Simulation summary

Formula; Space group; System; Method; Remark; Result
Sr2PtNi3Sb4; P-4m2; neutral Ni vacancy (4-fold site), 30-atom cell, from the pure elements; DFT (PBEsol); -; formation energy 0.0 eV
YbCuAl2; #12; zirconium on the ytterbium site (ZrYb) (20-fold site), 1 of 9 replaced; r2SCAN meta-GGA; -; energy of substitution 0.6 eV
Pd6Ge2As; #157; -; r2SCAN meta-GGA; -; mean density of states in a window of roughly ±0.4 eV centred on EF 0.245 states/eV per atom
Cr5Te6Se2; #12; -; DFT (PBEsol); -; "mean density of states in a window of roughly ±0.4 eV centred on EF 0.432 states/eV per atom; spin polarization P close to the Fermi level 66.98 %; largest local spin magnetic moment μ_spin 2.933 μB"
Co3Ni3Cu4; P3m1; Ir substituting for Co (next to 9 Co and 3 Cu), 16.7% Ir; r2SCAN meta-GGA; -; "a-axis length 2.518 Å; c 20.45 Å; ⟨d⟩ from the doped site to its 12 NNs 2.578 Å; volumetric strain based on volume per atom 2.903 %"
Sc4InC2S; #187; -; vdW-DF3-opt1; doubtful: it includes the strain energy of another functional's geometry; ΔHf -1.1 eV/atom
Nb4GeSe8; #2; neutral selenium vacancy defect (VSe) (site 1 of 4), 26-atom cell, μi = μi(pure element); HSE06 hybrid DFT; doubtful: it includes the strain energy of another functional's geometry; formation energy 3.0 eV
Sr2LuBiO6; #14; (010) surface plane, film 11.9 angstroms in thickness; HSE12s+SOC; -; VBM depth below vacuum 6.7 eV